Computed values

Within HSE06, the (110) L21 TiRu₂Si surface (TiRu2Si termination above TiRu2Si, from the bulk band edges) is found to have an ionization potential of 4.06 eV.
The (100) surface of La2TiVN5 [Cmc21] (ending in La2TiVN5 over La2TiVN5, from the bulk band edges) was studied in HSE06, where its conduction band minimum below the vacuum level equals 2.10 eV.